DFT results

compound	method	remark	valence offset (film less substrate) [eV]	conduction offset (film less substrate) [eV]
ZnSe(110) with an orthorhombic BaTiO$_3$(010) overlayer	r2SCAN+rVV10 with HSE06 band edges	-	-2.64	-1.46
Ge(100) with a NbFeSb(110) overlayer, coincidence cell 2	r2SCAN+rVV10 with HSE06 band edges	-	-0.706	-0.122
P4/nmm SrTiN2(001) on R-3m RbLaS2(10-14)	r2SCAN+rVV10 with HSE06 band edges	-	1.14	-0.371
Ca$_3$SnO(110) with a Ca$_3$BiN(110) overlayer	r2SCAN+rVV10 with HSE06 band edges	-	-0.432	0.0360
CaF$_2$(111) with a Tb$_2$O$_2$Te(101) overlayer	r2SCAN+rVV10 with HSE06 band edges	4f levels left out	6.17	-1.56
BAs(110) with a Mg$_3$P$_2$(110) overlayer	r2SCAN+rVV10 with HSE06 band edges	-	-1.43	-0.952
MgGeN$_2$(010) with a NaCl(110) overlayer	r2SCAN+rVV10 with HSE06 band edges	-	-2.10	0.419
TiO$_2$(100) (P4$_2$/mnm) with a Rb$_2$HgO$_2$(001) overlayer	r2SCAN+rVV10 with HSE06 band edges	-	2.25	2.27
P2/c ZnWO4(110) on R-3m B(11-20)	r2SCAN+rVV10 with HSE06 band edges	-	-3.97	-1.68
In$_2$O$_3$(100) with a Ca$_2$V$_2$O$_7$(101) overlayer	r2SCAN+rVV10 with HSE06 band edges	-	-0.174	1.73
rhombohedral InSe(0001) with a Ba$_2$ZnBi$_2$(011) overlayer, coincidence cell 2	r2SCAN+rVV10 with HSE06 band edges	-	1.82	0.731
hexagonal BN(0001) with a ZrGeO$_4$(103) overlayer	r2SCAN+rVV10 with HSE06 band edges	-	-1.62	-1.31
MoSe$_2$(0001) with a MgB$_9$N(10$\bar{1}$1) overlayer, coincidence cell 2	r2SCAN+rVV10 with HSE06 band edges	-	0.00986	0.962
BaWO$_4$(001) with an InGaAs$_2$(001) [zincblende (100)] overlayer	r2SCAN+rVV10 with HSE06 band edges	-	4.67	-0.991
hexagonal MoTe$_2$(0001) with an InSe(0001) (P6$_3$/mmc) overlayer	r2SCAN+rVV10 with HSE06 band edges	-	-0.478	-0.564
R-3m Ba3V2O8(0001) on P-3m1 MgCl2(0001)	r2SCAN+rVV10 with HSE06 band edges	-	3.68	2.02
I4/mmm Ba3In2O6(001) on Pbam PbZrO3(001)	r2SCAN+rVV10 with HSE06 band edges	-	-0.185	-1.60
Fm-3m Na2S(110) on Fm-3m BaS(100)	r2SCAN+rVV10 with HSE06 band edges	-	-0.0986	0.422
Sb$_2$Te$_3$(0001) with an AgScSe$_2$(10$\bar{1}$0) overlayer	r2SCAN+rVV10 with HSE06 band edges	-	-0.426	0.713
NaBiO$_3$(0001) with an AlP(110) overlayer	r2SCAN+rVV10 with HSE06 band edges	-	1.03	0.665
SnO$_2$(101) with a CaCd$_2$Sb$_2$(10$\bar{1}$1) overlayer, coincidence cell 2	r2SCAN+rVV10 with HSE06 band edges	-	3.05	0.775
NaI(100) with a BaZnOS(010) overlayer	r2SCAN+rVV10 with HSE06 band edges	-	0.485	-0.605
SrGeO$_3$(10$\bar{1}$) with a hexagonal CdSe(10$\bar{1}$0) overlayer	r2SCAN+rVV10 with HSE06 band edges	-	2.12	-1.70
FeAs$_2$(010) with a Sr$_3$Ti$_2$O$_7$(001) overlayer	r2SCAN+rVV10 with HSE06 band edges	-	0.165	2.29
CsGeI$_3$(11$\bar{2}$0) with an Al$_2$Ge$_2$O$_7$(110) overlayer	r2SCAN+rVV10 with HSE06 band edges	-	-2.31	2.28
P2/c Lu2WO6(001) on Pnma YAlO3(100)	r2SCAN+rVV10 with HSE06 band edges	-	0.359	-2.25
SrTe(100) with a KBr(100) overlayer	r2SCAN+rVV10 with HSE06 band edges	-	-2.84	0.478
GaP(110) with a rhombohedral Ga$_2$O$_3$(01$\bar{1}$2) overlayer	r2SCAN+rVV10 with HSE06 band edges	-	-3.44	-1.01
KHoS$_2$(10$\bar{1}$4) with a ZnSe(110) overlayer	r2SCAN+rVV10 with HSE06 band edges	4f levels left out	0.470	-0.368
InP(110) with a ScNbO$_4$(110) overlayer	r2SCAN+rVV10 with HSE06 band edges	-	-3.02	0.737
cubic ZrO$_2$(111) with a Ba$_3$P$_2$O$_8$(0001) overlayer	r2SCAN+rVV10 with HSE06 band edges	-	2.38	4.44
Fm-3m MgO(100) on Pm-3m BaZrO3(100)	r2SCAN+rVV10 with HSE06 band edges	-	0.255	2.27